Calculated properties

Within HSE06, a F–vacancy defect pair (FO–VO) in cubic Y2O3 (Ia-3) (charge 0, spin 1/2, about C1 symmetry, nucleus: Y with 6 O at 2.24 to 2.36 Å, 3.76 Å from the atom with the most spin) (remark: hardly checked against measurements for such a metal; the orbital term is left out, and may be large; the isotropic part lacks core polarization) is found to have an A_iso(⁸⁹Y) of -11.5 MHz and an axial component b of the ⁸⁹Y hyperfine tensor (where A∥ = a + 2b) of -2.03 MHz.